First-principles data

Q: What does r2SCAN meta-GGA give for hexagonal Zr2Ni12P7 (space group P-6)?
A: The net magnetic moment is 0.00 μB/atom.

Task: estimate the r2SCAN meta-GGA result for trigonal K11Zr24N36 (space group P-31m).
Answer: net magnetic moment 0.00 μB/atom

Q: What does r2SCAN meta-GGA give for 3C-carborundum?
A: The net magnetic moment is 0.00 μB/atom.

Task: estimate the r²SCAN+rVV10 result for BaRh5Sb3 (space group Cmcm).
Answer: net magnetic moment 0.00 μB/atom

Task: estimate the r²SCANh result for tetragonal Lu2WO6 (space group P42/mnm).
Answer: net magnetic moment 0.00 μB/atom

Task: estimate the HSE06 hybrid DFT result for tetragonal vanadia (V2O5) (space group P4mm).
Answer: net magnetic moment 0.00 μB/atom

Q: What does r²SCAN+D4 give for CuTe2I (space group P21/c)?
A: The net magnetic moment is 0.00 μB/atom.

Task: estimate the r²SCAN+rVV10 result for orthorhombic magnesium difluoride (MgF2) (space group Pnma).
Answer: net magnetic moment 0.00 μB/atom

Q: What does r2SCAN meta-GGA give for orthorhombic Gd2TiO5 (remark: the magnetic order is undecided)?
A: The net magnetic moment is 0.00 μB/atom.

Task: estimate the r2SCAN meta-GGA result for orthorhombic V2OsB2 (space group Pmmn).
Answer: net magnetic moment 0.00 μB/atom

Q: What does r²SCAN+rVV10 give for PbSnNb2S4 (space group P-3m1)?
A: The net magnetic moment is 0.00 μB/atom.

Task: estimate the HSE06 hybrid DFT result for monoclinic Y2HfS5 (space group C2/m).
Answer: net magnetic moment 0.00 μB/atom

Task: estimate the HSE06 hybrid DFT result for AuIn15O24 (space group C2).
Answer: net magnetic moment 0.00 μB/atom

Q: What does r2SCAN meta-GGA give for rhombohedral Zn2AuAlSe4 (space group R-3m)?
A: The net magnetic moment is 0.00 μB/atom.

Task: estimate the r2SCAN meta-GGA result for Cd3TeO6 (space group R-3).
Answer: net magnetic moment 0.00 μB/atom

Task: estimate the r2SCAN meta-GGA result for cubic LiZr3Al2N (space group Fd-3m) (remark: the magnetic order is undecided).
Answer: net magnetic moment 0.07 μB/atom